DFT results

| Compound | Space group | Theory | Result |
|---|---|---|---|
| Y$_3$CuGa$_3$Sn$_2$ | P$\bar{6}$2m | r2SCAN | ω$_p$ 3.74 eV; v$_F$,rms 5.89 ×10⁵ m/s; resistivity–mean free path product (ρλ) 21.3 ×10⁻¹⁶ Ω m²; minimum plasma frequency 3.70 eV; maximum plasma energy ħω_p 3.77 eV; ρλ along the most favorable axis 21.0 ×10⁻¹⁶ Ω m² |
| SrAs$_2$ | P2$_1$/m | r2SCAN+rVV10 | ω$_p$ 0.74 eV; v$_F$,rms 3.50 ×10⁵ m/s; resistivity–mean free path product (ρλ) 344 ×10⁻¹⁶ Ω m²; minimum plasma frequency 0.56 eV; maximum plasma energy ħω_p 0.92 eV; ρλ along the most favorable axis 257 ×10⁻¹⁶ Ω m² |
| Ba$_2$FeInO$_6$ | Fm$\bar{3}$m | r2SCAN+U | ω$_p$ 1.88 eV; v$_F$,rms 2.63 ×10⁵ m/s; resistivity–mean free path product (ρλ) 51.1 ×10⁻¹⁶ Ω m²; spin polarization of the current 63 % |
| BaRuZnGa$_2$ | P4/mmm | r2SCAN | ω$_p$ 3.31 eV; v$_F$,rms 6.06 ×10⁵ m/s; resistivity–mean free path product (ρλ) 29.2 ×10⁻¹⁶ Ω m²; minimum plasma frequency 3.17 eV; maximum plasma energy ħω_p 3.37 eV; ρλ along the most favorable axis 28.0 ×10⁻¹⁶ Ω m² |
| YRuIn | P2$_1$/m | r2SCAN | ω$_p$ 2.71 eV; v$_F$,rms 3.03 ×10⁵ m/s; resistivity–mean free path product (ρλ) 22.1 ×10⁻¹⁶ Ω m²; minimum plasma frequency 2.35 eV; maximum plasma energy ħω_p 3.06 eV; ρλ along the most favorable axis 17.1 ×10⁻¹⁶ Ω m² |
| Pb2PtPuO6 | C2/m | r2SCAN+U | ω$_p$ 0.50 eV; v$_F$,rms 1.34 ×10⁵ m/s; resistivity–mean free path product (ρλ) 290 ×10⁻¹⁶ Ω m²; minimum plasma frequency 0.21 eV; maximum plasma energy ħω_p 0.73 eV; ρλ along the most favorable axis 150 ×10⁻¹⁶ Ω m² |
| Zr$_3$Fe$_8$Ge | R3m | r2SCAN | ω$_p$ 1.97 eV; v$_F$,rms 2.52 ×10⁵ m/s; resistivity–mean free path product (ρλ) 34.2 ×10⁻¹⁶ Ω m²; minimum plasma frequency 1.92 eV; maximum plasma energy ħω_p 2.07 eV; ρλ along the most favorable axis 31.8 ×10⁻¹⁶ Ω m² |
| Ca5Ag4Al | P4/mmm | r2SCAN | ω$_p$ 5.41 eV; v$_F$,rms 6.76 ×10⁵ m/s; resistivity–mean free path product (ρλ) 12.8 ×10⁻¹⁶ Ω m²; minimum plasma frequency 4.75 eV; maximum plasma energy ħω_p 5.72 eV; ρλ along the most favorable axis 11.0 ×10⁻¹⁶ Ω m² |
| Ba$_2$PdAg | Fm$\bar{3}$m | r2SCAN | ω$_p$ 4.34 eV; v$_F$,rms 6.67 ×10⁵ m/s; resistivity–mean free path product (ρλ) 18.1 ×10⁻¹⁶ Ω m² |
| Pd3CuAg2 | Cmmm | r2SCAN | ω$_p$ 6.34 eV; v$_F$,rms 7.65 ×10⁵ m/s; resistivity–mean free path product (ρλ) 10.2 ×10⁻¹⁶ Ω m²; minimum plasma frequency 5.97 eV; maximum plasma energy ħω_p 6.55 eV; ρλ along the most favorable axis 9.16 ×10⁻¹⁶ Ω m² |
| FeNiIr6 | P4/mmm | r2SCAN | ω$_p$ 4.56 eV; v$_F$,rms 3.32 ×10⁵ m/s; resistivity–mean free path product (ρλ) 9.11 ×10⁻¹⁶ Ω m²; minimum plasma frequency 4.50 eV; maximum plasma energy ħω_p 4.67 eV; ρλ along the most favorable axis 8.88 ×10⁻¹⁶ Ω m² |
| La$_2$Ir$_7$ | R$\bar{3}$m | r2SCAN | ω$_p$ 2.94 eV; v$_F$,rms 2.63 ×10⁵ m/s; resistivity–mean free path product (ρλ) 16.2 ×10⁻¹⁶ Ω m²; minimum plasma frequency 2.46 eV; maximum plasma energy ħω_p 3.16 eV; ρλ along the most favorable axis 14.3 ×10⁻¹⁶ Ω m² |
| Sc$_2$V$_4$Ge$_3$C$_3$ | C2/c | r2SCAN | ω$_p$ 2.36 eV; v$_F$,rms 2.19 ×10⁵ m/s; resistivity–mean free path product (ρλ) 21.7 ×10⁻¹⁶ Ω m²; minimum plasma frequency 1.54 eV; maximum plasma energy ħω_p 2.70 eV; ρλ along the most favorable axis 16.8 ×10⁻¹⁶ Ω m² |
| TiV$_2$Ir | P4$_2$/mmc | r2SCAN | ω$_p$ 3.63 eV; v$_F$,rms 3.45 ×10⁵ m/s; resistivity–mean free path product (ρλ) 13.9 ×10⁻¹⁶ Ω m²; minimum plasma frequency 3.42 eV; maximum plasma energy ħω_p 4.03 eV; ρλ along the most favorable axis 11.7 ×10⁻¹⁶ Ω m² |
| La$_2$RuIrIn$_4$ | Amm2 | r2SCAN | ω$_p$ 3.35 eV; v$_F$,rms 5.09 ×10⁵ m/s; resistivity–mean free path product (ρλ) 23.9 ×10⁻¹⁶ Ω m²; minimum plasma frequency 2.98 eV; maximum plasma energy ħω_p 3.78 eV; ρλ along the most favorable axis 19.2 ×10⁻¹⁶ Ω m² |
| SrPtGe$_2$Si | I4mm | r2SCAN | ω$_p$ 5.02 eV; v$_F$,rms 7.92 ×10⁵ m/s; resistivity–mean free path product (ρλ) 16.3 ×10⁻¹⁶ Ω m²; minimum plasma frequency 4.53 eV; maximum plasma energy ħω_p 5.25 eV; ρλ along the most favorable axis 15.5 ×10⁻¹⁶ Ω m² |
| Pd$_6$As$_2$Se | C2/m | r2SCAN | ω$_p$ 3.87 eV; v$_F$,rms 4.59 ×10⁵ m/s; resistivity–mean free path product (ρλ) 16.0 ×10⁻¹⁶ Ω m²; minimum plasma frequency 3.00 eV; maximum plasma energy ħω_p 4.26 eV; ρλ along the most favorable axis 13.1 ×10⁻¹⁶ Ω m² |
| Mn2Rh3Ir3 | Pmmm | r2SCAN | ω$_p$ 4.49 eV; v$_F$,rms 3.41 ×10⁵ m/s; resistivity–mean free path product (ρλ) 9.11 ×10⁻¹⁶ Ω m²; minimum plasma frequency 4.16 eV; maximum plasma energy ħω_p 4.65 eV; ρλ along the most favorable axis 8.53 ×10⁻¹⁶ Ω m² |
| ordered Mg$_{0.5}$Zn$_{0.5}$Mn$_2$S$_4$ | C2/m | r2SCAN | ω$_p$ 0.64 eV; v$_F$,rms 1.95 ×10⁵ m/s; resistivity–mean free path product (ρλ) 251 ×10⁻¹⁶ Ω m²; minimum plasma frequency 0.26 eV; maximum plasma energy ħω_p 0.81 eV; ρλ along the most favorable axis 164 ×10⁻¹⁶ Ω m² |
| ZrTa$_2$Ir$_9$ | P4/mmm | r2SCAN | ω$_p$ 5.01 eV; v$_F$,rms 5.84 ×10⁵ m/s; resistivity–mean free path product (ρλ) 12.6 ×10⁻¹⁶ Ω m²; minimum plasma frequency 4.59 eV; maximum plasma energy ħω_p 5.20 eV; ρλ along the most favorable axis 11.7 ×10⁻¹⁶ Ω m² |
| U$_2$PN$_2$ | P$\bar{3}$m1 | r2SCAN | ω$_p$ 1.11 eV; v$_F$,rms 1.23 ×10⁵ m/s; resistivity–mean free path product (ρλ) 52.4 ×10⁻¹⁶ Ω m²; minimum plasma frequency 1.06 eV; maximum plasma energy ħω_p 1.21 eV; ρλ along the most favorable axis 46.7 ×10⁻¹⁶ Ω m² |
| WMo$_2$Fe | Cmmm | r2SCAN | ω$_p$ 5.88 eV; v$_F$,rms 6.21 ×10⁵ m/s; resistivity–mean free path product (ρλ) 9.63 ×10⁻¹⁶ Ω m²; minimum plasma frequency 3.09 eV; maximum plasma energy ħω_p 7.07 eV; ρλ along the most favorable axis 7.09 ×10⁻¹⁶ Ω m² |
| PdCr$_3$Te$_8$ | R$\bar{3}$m | r2SCAN+rVV10 | ω$_p$ 3.36 eV; v$_F$,rms 5.47 ×10⁵ m/s; resistivity–mean free path product (ρλ) 25.4 ×10⁻¹⁶ Ω m²; minimum plasma frequency 2.41 eV; maximum plasma energy ħω_p 3.75 eV; ρλ along the most favorable axis 20.2 ×10⁻¹⁶ Ω m² |
| K$_2$NiBr$_6$ | Fm$\bar{3}$m | r2SCAN+U+rVV10 | ω$_p$ 1.73 eV; v$_F$,rms 2.49 ×10⁵ m/s; resistivity–mean free path product (ρλ) 44.8 ×10⁻¹⁶ Ω m²; spin polarization of the current 91 % |